{"formula": "baddeleyite-type hafnium oxide", "case": "Sr–vacancy defect pair (Sr(Hf)–V(O)), on the O site with 3 Hf neighbours at a mean 2.08 Å, net spin 0 μB at charge 0 and 1 μB at charge -1", "xc": "DD-r2SCAN", "offset ΔQ of the potential energy curve minima for charge states 0 and -1 [amu^½ Å]": 3.58, "max. atomic displacement, 0/-1 [Å]": 0.34}
{"formula": "corundum (alumina)", "case": "As dopant on an O site, net spin 0 μB at charge +3 and 1 μB at charge +2, in a metastable form at charge +3", "xc": "HISS", "remark": "it has rearranged away from the named sites; one charge is never the lowest (negative U)", "offset ΔQ of the potential energy curve minima for charge states +3 and +2 [amu^½ Å]": 3.81, "max. atomic displacement, +3/+2 [Å]": 0.36}
{"formula": "silicon-I", "case": "Sn–Zn defect pair (Sn(Si)–Zn(Si)), net spin 1 μB at charge -1 and 0 μB at charge -2", "xc": "DD-r2SCAN", "offset ΔQ of the potential energy curve minima for charge states -1 and -2 [amu^½ Å]": 1.43, "max. atomic displacement, -1/-2 [Å]": 0.07}